Computed values

Within r²SCAN + SOC, electrons in MgSO4 (space group Pnma) is found to have a S (600 K, doping 1e+18 cm⁻³) of -497 μV K⁻¹, a S (600 K, doping 1e+19 cm⁻³) of -301 μV K⁻¹ and a S (600 K, doping 1e+20 cm⁻³) of -126 μV K⁻¹.